First-principles data

When an O atom (in C5H7O2; bonded to C, and to Al of the surface; accepting an H bond from O; one of 2 alike) of reacted acetylacetone (enol) (split into C5H7O2 (on Al) and H (on O)) on clean (0001)-oriented α-Al2O3 surface (coverage 0.73 per nm²) is calculated with r2SCAN on r2SCAN+rVV10 geometries (remark: other products may be lower), the Bader charge on O in the ground state is -1.33 e, the net Bader charge of the core-ionized oxygen atom, core-hole charge included is -0.78 e and the screening electrons gained by the adsorbate with the core hole (Bader count, which overstates charge transfer) is 0.14. When an extra Al atom in amorphous Na2Si2O5 (mean over cells' lowest sites) is calculated with HSE06 on r2SCAN geometries (remark: not checked against measurements; a learned potential made the glass; charge or spin leaves the guest in some cells; an electronic state is unsure; a charge between them is left out, as it didn't stay on the guest), the (3+/1+) transition level above the valence band is 4.21 eV. When an O atom (bonded to 1 In, 1 Ga and 2 Zn at 1.83 to 2.23 Å) in amorphous InGaZnO4 (defect-free, quenched sample 8) is calculated with LAK on r2SCAN geometries (remark: such values missed their lab check; a learned potential made the glass), the ¹⁷O quadrupolar coupling constant C_Q is 3.02 MHz. When a Ga atom (with a share of the trapped electrons; neighbours O at 1.86, 1.89 and 1.90 Å; nearest metal In at 2.69 Å; 1.5 Å from the defect) at an O vacancy (charge 0; the missing O was bonded to 1 In, 1 Ga and 1 Zn; nearest metals Ga at 1.5 Å, In at 1.7 Å, Zn at 2.3 Å, In at 3.2 Å and Zn at 3.4 Å) in amorphous In-Ga-Zn oxide (In:Ga:Zn = 4:2:3) is calculated with LAK ΔSCF on r2SCAN geometries (remark: not checked against measurements; a learned potential made the glass), the XPS chemical shift ΔE_b of the Ga 2p level relative to its mean in the defect-free film is -0.07 eV. When the initial uptake of MoCl5 after the inhibitor bis(dimethylamino)dimethylsilane (100 Pa; a layer with a one-molecule gap in each cell wherever it stays) on Co(0001) (clean) vs. a-SiO2 (4.1 OH nm⁻²) (precursor at 10 Pa) is calculated with transition-state theory on optB88-vdW//r2SCAN+rVV10 (no better than guessing on published processes) (remark: r2SCAN+rVV10 missed its lab check on sticking probabilities; first steps on ideal surfaces, not a film's selectivity; one patch of a glass that a learned potential made; the slab has a lower form; this approach missed its lab check on selectivity), the log10 of the uptake rate ratio of Co(0001) to SiO2 at 250 °C is 4.1. When the gas-phase DI process e⁻ + Y(NH2)3 → 2e⁻ + Y(NH2)2⁺ + NH2 is calculated with r2SCAN-D4//ωB97X-D3(BJ) (remark: not checked against measurements), the minimum energy thermochemically required for the reaction at 0 K is 9.39 eV. When the etch step Cl2(g) → Cl (held as an anion, near the surface but with no covalent bond to it) + Cl (on a further Si and a further Si), with the surface's Si-Si parted (the first reaction of Cl2 near the Ge-Si back bond of (*Si)2(*SiCl)GeCl; Ge in place of the reacting Si atom) on mono-Cl-terminated Si(100)-(2×1) (one Cl bonded to each dimer atom) (1.18 nm² cell) is calculated with transition-state theory on rev-vdW-DF2//r2SCAN+rVV10 (remark: r2SCAN+rVV10 missed its lab check on barriers; another bond may react more easily), the log10 of the rate of passing over the activation barrier in s⁻¹ per available site, gas reactant at 1 Torr, 25 °C is -7.6, the log10 of the rate of passing over the activation barrier in s⁻¹ per available site, gas reactant at 1 Torr, 250 °C is -3.5, the log10 of the rate of passing over the activation barrier in s⁻¹ per available site, gas reactant at 1 Torr, 600 °C is -1.1, the log10 k (k in s⁻¹) at 25 °C, starting from the adsorbed state is -0.8 and the log10 k (k in s⁻¹) at 250 °C, starting from the adsorbed state is 4.4. When a neutral Cu atom interacting with a neutral In atom in vacuum (lowest electronic state found, relative to the separate atoms) is calculated with scalar-relativistic Hartree-Fock (remark: not checked against measurements), the interatomic potential at 1.3 Å is 41.90 eV, the interatomic potential at 1.4 Å is 26.97 eV, the interatomic potential at 1.5 Å is 17.48 eV, the interatomic potential at 1.6 Å is 11.38 eV, the interatomic potential at 1.8 Å is 4.824 eV and the interatomic potential at 2 Å is 1.976 eV. When a Cl atom (bonded to 2 Zr of the surface) of reacted SiH2Cl2 (split into ClH2Si (on O and Zr) and Cl (on Zr)) on bare monoclinic ZrO2(-111) (coverage 0.75 per nm²) is calculated with HSE06 ΔSCF on r2SCAN+rVV10 geometries (remark: not checked against measurements; other products may be lower), the Cl 2p3/2 core-level shift with respect to Si-bound Cl in gaseous SiH2Cl2 is -3.11 eV. We ran r2SCAN+rVV10//rev-vdW-DF2 on the reaction Sc(Me-amd)Cp2* → ScCp2* + Me-amd* on Al/Sc-terminated Al3Sc(111) (Me-amd: N,N'-dimethylacetamidinate) (remark: this method puts whole depositions too far uphill) and found that its ΔE of reaction with adsorbates at infinite separation is -0.51 eV. We ran HSE06 hybrid DFT on interstitial C (C(i)) in monoclinic HfO2 (charge -1, spin 1/2, about C1 symmetry, nucleus: O with 1 C at 1.43 Å and 3 Hf at 2.10 to 2.28 Å, 1.43 Å from the atom with the most spin) (remark: this charge is never the stable one) and found that its ¹⁷O hyperfine coupling (A_xx + A_yy + A_zz)/3 is -16.0 MHz, its axial component of the ¹⁷O hyperfine tensor, (A∥ − A_iso)/2 is -24.4 MHz, its oxygen-17 quadrupole coupling constant (QCC) is -4.94 MHz, its nuclear quadrupole coupling asymmetry η is 0.15, its net unpaired spin inside the atomic Voronoi polyhedron is 0.138 electrons and its s-projected spin magnetization within the atom's PAW sphere is 0.003 electrons. When aqueous [In(OH)3-NH2]⁻ (before any attack on the bond shown by the dash) is calculated with B3LYP-D4/C-PCM (remark: continuum solvation is poor at so high a charge), the In–N distance to the leaving group is 2.097 Å. When He trapped at a vacancy in Cu (Fm-3m) (He next to 12 Cu) is calculated with r2SCAN meta-GGA, the He Bader charge is -0.09 e and the He Bader volume is 5.4 Å^3. When the reaction Ru(dmbd)(CO)3 → Ru(dmbd)(CO)2* + CO* (dissociative adsorption; dmbd = 2,3-dimethylbutadiene) on Co(0001) clean surface (0.84 nm² cell) is calculated with r2SCAN+rVV10, the d(Ru–C) at the TS (bond cleaved) is 2.57 Å and the lower limit of the transition-state imaginary frequency is 81 1/cm. When antipolar orthorhombic (Pbca) HfO2 with Al on 6.25% of the cation sites, Sc on 6.25% of the cation sites and compensating vacancies on 3.12% of the O sites (stress-free, one quasi-random Hf28Al2Sc2O62 cell) is calculated with DFT-LDA (remark: not checked against measurements), the relative energy (polar Pca2_1 phase = 0) is -7.1 meV per formula unit. When Cl at an interstitial site in amorphous In-Ga-Zn oxide (In:Ga:Zn = 3:1:1 at. ratio) (at a site where it rests at charge -1 as a chloride ion, with Cl bonded to In at 2.67 Å, In at 2.85 Å, In at 2.90 Å, Fermi level at the conduction band minimum, against ½Cl2) is calculated with HSE06 (relaxed in HSE06) (remark: a learned potential made the glass; not checked against measurements; one site in one model), the formation energy in charge state -1 is -0.33 eV. When the surface reaction Rh(CH2CHCH2)2(CH2CHCH)(a) → Rh(CH2CHCH2)2(a) + CH2CHCH(a) on Si-terminated MnP-structured RhSi(011) (axes b < a < c) is calculated with RPBE//rev-vdW-DF2 (remark: this method puts whole depositions too far uphill), the ΔE of reaction with adsorbates at infinite separation is -1.00 eV. When dissociative ionization of gaseous CFClI into CClI + F⁺ + 2 e⁻ by electron impact is calculated with B2GP-PLYP-D3(BJ)//ωB97X-D3(BJ) (remark: not checked against measurements), the minimum energy thermochemically required for the reaction at 0 K is 21.64 eV. We ran RPBE on r2SCAN+rVV10 geometries on one Rh atom on free-standing pristine hexagonal bilayer SiO2 (remark: the same calculation in r2SCAN+rVV10 missed its lab check) and found that its E_b at the lowest-energy site, relative to the free atom (positive = bound) is -0.28 eV and its saddle-point energy for permeation relative to the free atom is 0.44 eV. We ran r2SCAN ΔSCF on r2SCAN+rVV10 geometries on a surface Ga atom (bonded to 3 N, and to N of the adsorbate; level with the adsorbate-free surface's top heavy atom; Ga-N 1.87 to 1.98 Å, Ga-adsorbate N 2.04 Å; one of 2 alike) beside the adsorbed product of the step Hf(NMe2)4 → Hf(NMe2)3* + NMe2* on clean GaN(10-10) (coverage 1.01 per nm²) (remark: its lab check passed, but had no case like this; the product may have lower forms) and found that its Ga 2p3/2 relative binding energy (substrate line set to zero) is 0.09 eV, its initial-state Ga 2p3/2 chemical shift referenced to the substrate signal is 0.03 eV and its final-state term of ΔE_B(Ga 2p3/2) relative to the substrate peak is 0.06 eV. We ran rev-vdW-DF2 on r2SCAN+rVV10 geometries on lone iridium atom on a free-standing one-layer 1T-ZrS2 membrane with one missing S atom in the top face (remark: the same calculation in r2SCAN+rVV10 missed its lab check) and found that its E_b at the lowest-energy site, relative to the free atom (positive = bound) is 6.76 eV, its saddle-point energy for permeation relative to the free atom is -4.83 eV, its ΔE at the most stable site, relative to an adatom on the defect-free sheet is -1.13 eV and its transition-state energy for passing through the sheet, relative to an adatom on the pristine sheet is 0.80 eV. We ran HISS on a Si dangling bond (backed by two Si and one O) near the interface of HfO2/SiO2 on Si(001) (0.5 Å into the Si from interface 4, the lower (001) face of Si against SiO2, total charge 0, reaction: Si-H + NH3 → Si-NH2 + H2) (remark: one path at one site in one model; not checked against measurements) and found that its transition-state energy relative to the isolated neutral passivated site and gas-phase NH3 is 1.44 eV. We ran HSE06 (partly with r2SCAN force constants) + T-matrix and Boltzmann transport on Co at the In position (CoIn) in cubic In2O3 (S6-symmetric In site, neutral, 1e20 defects/cm³) (remark: the same calculation in r2SCAN missed its lab check) and found that its lattice thermal conductivity κ_L at 300 K for a boundary mean free path of 20 nm is 3.63 W m-1 K-1, its lattice thermal conductivity κ_L at 300 K for a boundary mean free path of 100 nm is 5.96 W m-1 K-1 and its lattice thermal conductivity κ_L at 300 K for a boundary mean free path of 1000 nm is 9.86 W m-1 K-1. We ran PBEsol ΔSCF on r2SCAN+rVV10 geometries on an N atom (in a molecule with no bond to the surface; bonded to H and 2 C; donating an H bond to O) of intact adsorbed imidazole on α-cristobalite SiO2(101) with 4.9 single silanols per nm² (coverage 0.61 per nm²) (remark: its lab check passed, but had no case like this) and found that its N 1s binding energy (referenced to the vacuum level of the adsorbate-free surface, calibrated to one measured line) is 406.26 eV.